Calculated properties

r2SCAN run on Ag2Ga2STe3 (P1), P1 order with 67% unlike pairs finished: calculated band gap = 0.87 eV